amorphous InGaZnO4 of low density (5.24 g/cm³), O atom (bonded to 4 In at 2.12 to 2.49 Å), defect-free, quenched sample 4 by r2SCAN meta-GGA (remark: such values missed their lab check; a learned potential made the glass) => ¹⁷O NMR quadrupolar coupling parameter C_Q 3.19 MHz, EFG asymmetry parameter η 0.87